Simulation summary

Calculations on a neutral silicon-on-tin antisite defect (next to 4 Si) in Sn2Ge3Si7 [Pm, monoclinic] (vs. pure elements, 24 atoms/cell) with DFT-HSE06 (remark: doubtful: it includes the strain energy of another functional's geometry) yield a ΔEf of -0.28 eV.
Calculations on a neutral Zn vacancy in Zn2Ga [I4/mmm] (27-atom cell, Ga-rich) with DFT-HSE06 (remark: doubtful: it includes the strain energy of another functional's geometry) yield a ΔEf of 0.48 eV.
Calculations on a neutral sulfur-on-tellurium antisite defect (site 1 of 2) in TeS [P212121, orthorhombic] (S-rich environment, 32 atoms per supercell) with rVV10 yield a ΔEf of -0.01 eV.
With mBEEF, we obtain for a neutral antimony-on-titanium antisite defect (13-fold site) in Ti6VSb2 [P-62m, hexagonal] (vs. pure elements, 27 atoms/cell) (remark: doubtful: it includes the strain energy of another functional's geometry) a ΔEf of 1.31 eV.
Calculations on a neutral tin vacancy (4-fold site) in Ba2Pd4AuSn3 [P-4m2, tetragonal] (vs. pure elements, 40 atoms/cell) with OFR2 (remark: doubtful: it includes the strain energy of another functional's geometry) yield a ΔEf of 1.68 eV.
Calculations on a neutral tantalum-on-molybdenum antisite defect (site 2 of 2) in TaWMo2N4 [C2, monoclinic] (vs. pure elements, 24 atoms/cell) with DFT-HSE06 (remark: doubtful: it includes the strain energy of another functional's geometry) yield a ΔEf of -2.21 eV.
With SCAN+rVV10, we obtain for a neutral manganese-on-vanadium antisite defect in TaVMn2Ir2Al2 [P-4m2, tetragonal] (vs. pure elements, 32 atoms/cell) (remark: doubtful: it includes the strain energy of another functional's geometry) a ΔEf of 0.90 eV.
With PET-OMat-S (machine-learned potential), we obtain for neutral interstitial sulfur in Mg2In3MnS8 [R-3m, rhombohedral] (vs. pure elements, 28 atoms/cell) a ΔEf of 1.07 eV.
With DFT-HSE06, we obtain for a neutral S vacancy (next to 1 As and 2 In) in a sheet of InAsS3 (20-atom cell, from the pure elements) (remark: doubtful: it includes the strain energy of another functional's geometry) a ΔEf of 1.38 eV.
With SevenNet-l3i5 (machine-learned potential), we obtain for a neutral arsenic vacancy in CdSnAs2 (cadmium tin diarsenide) [P-4m2, tetragonal] (vs. pure elements, 32 atoms/cell) a ΔEf of 1.10 eV.
With PET-OMat-S (machine-learned potential), we obtain for a neutral zinc vacancy in Ni5ZnAl2 [Cmmm, orthorhombic] (vs. pure elements, 32 atoms/cell) a ΔEf of 1.90 eV.
Calculations on a neutral sulfur vacancy (site 1 of 7) in ordered Hf0.25Zr0.75S1.75Se0.25 [P3m1, trigonal] (vs. pure elements, 36 atoms/cell) with SevenNet-0+D3(BJ) (machine-learned potential) yield a ΔEf of 2.93 eV.
With DFT-r2SCAN, we obtain for a neutral germanium-on-selenium antisite defect in a sheet of ordered GeS0.5Se0.5 (vs. pure elements, 32 atoms/cell) (remark: doubtful: it includes the strain energy of another functional's geometry) a ΔEf of 2.44 eV.
With DFT-HSE06, we obtain for a neutral selenium vacancy in a sheet of SbSe2 (Se-rich environment, 48 atoms per supercell) (remark: doubtful: it includes the strain energy of another functional's geometry) a ΔEf of -0.55 eV.
With DFT-r2SCAN, we obtain for a neutral Ni interstitial in Hf2Ni3CuAl2 [P3m1] (32-atom cell, from the pure elements) a ΔEf of 0.30 eV.
Calculations on a neutral Sb interstitial in Ga4AsSb3 [Cm] (32-atom cell, from the pure elements) with DFT-r2SCAN (remark: doubtful) yield a ΔEf of 3.60 eV.